First-principles data

formula	space group	system	functional	remark	result
monoclinic Ca2Nd2NiMnO8	P21, #4	-	r2SCAN	4f moments left out; the magnetic order is undecided	magnetization M 0.0 Bohr magnetons per atom
hexagonal LiLaSb	P63/mmc, #194	(10-11)-oriented surface	r2SCAN	-	adsorption energy of intact CH4 (r²SCAN) -0.13 eV